Calculated properties

Calculations on an ordered monolayer of the phosphonic acid C6H2F5O3P (R-PO(OH)2 → RPO3H* + H*, R = pentafluorophenyl, H* on a surface anion) on bare (10$\bar{1}$0) surface of GaN (molecular coverage 4.06 nm⁻², 2 per periodic cell) with rev-vdW-DF2 (remark: protons moved, so the layer isn't quite the equation's product) yield an avg. no. of bonds to substrate of 1.5 per molecule and an average O(molecule)–Ga(surface) bond distance of 1.87 Å.

With rev-vdW-DF2, we obtain for an ordered monolayer of the phosphonic acid C12H11O3P (R-PO(OH)2 → RPO3H* + ½ H2, R = biphenyl-4-yl) on bare (110) surface of RuAl (molecular coverage 3.99 nm⁻², 2 per periodic cell) (remark: r2SCAN+rVV10's magnetism here may be an artefact) an avg. no. of bonds to substrate of 3 per molecule, an average O(molecule)–Al(surface) bond distance of 2.07 Å and an average O(molecule)–Ru(surface) bond distance of 2.26 Å.

Calculations on an ordered monolayer of the sulfonic acid C6H6O3S (R-SO3H → RSO3* + ½ H2, R = phenyl) on bare (100) surface of TiN (molecular coverage 3.74 nm⁻², 1 per periodic cell) with rev-vdW-DF2 yield an avg. no. of bonds to substrate of 2 per molecule and an average O(molecule)–Ti(surface) bond distance of 2.08 Å.

With rev-vdW-DF2, we obtain for an ordered monolayer of the alkene C8H8 (C-H* + R-CH=CH2 → C-CH2CH2R*, R = phenyl) on diamond(111), with one H on each top C atom (3.65 molecules per nm², 1 per cell) an avg. no. of bonds to substrate of 1 per molecule and a bond length from the molecule's C to the surface's C of 1.59 Å.